DFT results

At the transition-state theory on ωB97M-V//r2SCAN+rVV10 level, the reaction Mo(CO)6 → Mo(CO)5* + CO at a full inhibitor layer of iodoethane (bound by EtI + H* → C2H5* + HI; 4.5 per nm²), less one molecule per cell, on a-Al₂O₃ slab with 7.2 surface OH per nm² (1.11 nm² supercell, gas pressure 10 Pa) (remark: not checked against measurements; an unconfirmed saddle; one patch of a glass that a learned potential made; the slab has a lower form; with estimated vibrations) shows an Arrhenius activation energy of the reaction from the adsorbed state at 250 °C of 1.29 eV, a lg(k/s⁻¹) for the reaction starting from the adsorbed state, 250 °C of -0.4, a log10 of the back-reaction rate constant in s⁻¹ at 250 °C of 9.5 and a log10 of the reactive uptake coefficient at 250 °C of -11.6.
At the rev-vdW-DF2//r2SCAN+rVV10 level, SiI₄ on clean Si(100)-p(2×2) with buckled dimers (non-dissociative adsorption, θ = 0.85 nm⁻²) (remark: the same calculation in r2SCAN+rVV10 missed its lab check; at best metastable, as a reacted form is lower in r2SCAN+rVV10) shows a binding energy to the surface (negative if bound) of -0.87 eV.